DFT results

Calculations on Pca2₁ ZrO2 with 12.5% Sc on cation sites, compensated by vacancies on 3.12% of O sites (in-plane lattice fixed to the polar phase's (001) plane at 0% biaxial strain, most stable orientation of this phase, one Zr28Sc4O62 special quasirandom structure) with r2SCAN+rVV10 yield a mean Bader charge of Sc of 2.12 e, a mean Bader charge of Zr of 2.68 e and a mean Bader charge of O of -1.35 e.